Computed values

When SiGe (space group P2/c, monoclinic) is calculated with DFT-PBEsol, the ΔHf is 0.2 eV/atom.